Formula, Space group, Case, Method, Remark, Result, measured
zinc-blende indium arsenide, -, "(001) biaxial strain, ε = -1.5%", PBEsol+D3, -, lowest zone-centre optic mode frequency (negative when imaginary) 221.8 cm⁻¹, -
CoNi2CuAl4, Pmmm, -, PET-OMat-S (machine-learned potential), -, lowest zone-centre optic mode frequency (negative when imaginary) 109.5 cm⁻¹, -
ordered AlP0.75Sb0.25, Cm, at the lattice parameters of Ga4P3Sb, PBEsol, -, lowest zone-centre optic mode frequency (negative when imaginary) 61.29 cm⁻¹, -
wurtzite indium nitride, P6_3mc, "uniaxially strained by +3% along [0001], zero transverse strain", vdW-DF-cx, -, lowest zone-centre optic mode frequency (negative when imaginary) 80.99 cm⁻¹, -
Sn3N4, P31c, -, PET-MAD-S 1.6 (machine-learned potential), -, lowest zone-centre optic mode frequency (negative when imaginary) 66.38 cm⁻¹, -
hafnium silicate, I-4m2, -, PBEsol, -, lowest zone-centre optic mode frequency (negative when imaginary) 162.0 cm⁻¹; one-third of the trace of the high-frequency dielectric tensor 3.891, HfSiO4 (phase not stated): electronic permittivity 3.8
ordered Sc0.5Ga0.25Al0.25N, R3m, -, PET-OMat-S (machine-learned potential), -, lowest zone-centre optic mode frequency (negative when imaginary) 102.7 cm⁻¹, -
RuW, P4/mmm, -, PBE, -, lowest zone-centre optic mode frequency (negative when imaginary) 138.1 cm⁻¹, -
TaGeSi, I4mm, -, PBE, "doubtful: differences from other cells or methods may come from unequal k-meshes, smearings or other settings", lowest zone-centre optic mode frequency (negative when imaginary) 174.3 cm⁻¹, -
ordered Ge0.25Si0.75, R3m, "(0001) biaxial strain, ε = -1.5%", Tersoff (force field), -, lowest zone-centre optic mode frequency (negative when imaginary) 147.8 cm⁻¹, -
wurtzite SiGe, P63mc, +2.4% biaxial strain in the (0001) plane, vdW-DF-cx, -, lowest zone-centre optic mode frequency (negative when imaginary) 64.29 cm⁻¹, -
AlLu2As3, P-6m2, -, PET-OMat-S (machine-learned potential), -, lowest zone-centre optic mode frequency (negative when imaginary) 37.17 cm⁻¹, -